crystal	symmetry	theory	remark	heat of formation [eV atom⁻¹]	experiment
PdSi	Pmmn	PET-OMat-S (machine-learned potential)	-	-0.49	PdSi (Pnma): formation enthalpy = -0.28 eV/atom
InLi3Se2	Cmme	DFT-PBEsol	-	-0.63	-
stannic oxide	P3221	DFT-PBE	doubtful: it includes the strain energy of another functional's geometry	-1.34	SnO2 (tetragonal, P42/mnm): formation enthalpy = -577.6 kJ/mol (298.15 K)
Al3P2As	P3m1	DFT-PBE	-	-0.58	-
C3Ge2Sn5	P3m1	DFT-PBEsol	-	0.63	-
Hg3SeTe5Zn3	P3m1	DFT-PBEsol	-	-0.25	-
WRh3	P63/mmc	DFT-PBEsol	doubtful: it includes the strain energy of another functional's geometry	-0.28	-
NbO8TaY2	P2	DFT (LDA)	doubtful: it includes the strain energy of another functional's geometry	-3.62	-
CdLu4Ni	F-43m	DFT-PBEsol	-	-0.31	-
Ag3Al4Cu3La2	Amm2	DFT (r2SCAN)	-	-0.36	-
HfCoNiSi2	I-4m2	DFT (r2SCAN)	doubtful: it includes the strain energy of another functional's geometry	-0.72	-
Al6S7	P21/m	DFT-PBE	doubtful: it includes the strain energy of another functional's geometry	-0.84	-
B6Ni12Tb	R-3m	DFT-PBE	-	-0.39	-
BeCd2Se3	P3m1	PET-OMAD-S (machine-learned potential)	-	-0.55	-
Mg2Mn2SeTe3	P3m1	SevenNet-l3i5 (machine-learned potential)	not the ground state	-0.50	-
Cl2CuNa	P3m1	PBE+SOC	-	-1.06	-
CHfNV	P4/mmm	SevenNet-l3i5 (machine-learned potential)	-	-0.86	-
BaO6PbZr2	I-42m	DFT-PBEsol	-	-2.95	-
cubic vanadium mononitride	-	TPSS	-	-1.02	formation enthalpy = -1.13 eV/atom (face centred cubic)
Ag6AuInS4	R-3	DFT-PBE	doubtful: it includes the strain energy of another functional's geometry	0.05	-
Co6TaTi2	C222	DFT (r2SCAN)	-	-0.05	-
Ho3V4RhB2	P4/mbm	DFT-PBE	-	-0.03	-
BaHfNbO6Sr	P42/mmc	DFT-PBE	-	-3.10	-
C2SiV	P3m1	DFT-PBEsol	doubtful: it includes the strain energy of another functional's geometry	0.09	-
indium(II) telluride	C2/m	DFT-PBE	doubtful: it includes the strain energy of another functional's geometry	-0.28	InTe (I4/mcm): formation enthalpy = -17.2 kcal/mol (298 K)
S2Se2SnZr	P3m1	rev-vdW-DF2	-	-0.98	-
NiPtSi2	Pmn21	DFT-PBE	doubtful: it includes the strain energy of another functional's geometry	-0.56	-
Sc2Ge2Te5	P-3m1	DFT-PBE	doubtful: it includes the strain energy of another functional's geometry	-0.68	-
Cl2InN2V	Cm	DFT (LDA)	-	-1.03	-
Pt2SnTaTe8	P2/m	r2SCAN+rVV10	doubtful: it includes the strain energy of another functional's geometry	-0.28	-
Al2BaNbO6	R32	MACE-MPA-0 (machine-learned potential)	-	-2.65	-
FeMnPdPt	Pmmm	TPSS	not the ground state; doubtful: it includes the strain energy of another functional's geometry	-0.16	-